Simulation summary

- LiGaGeS₄ in I-4: r2SCAN electronic permittivity by r2SCAN 4.92
- LaCuS₂ in P2₁/c: r2SCAN electronic permittivity by r2SCAN 8.31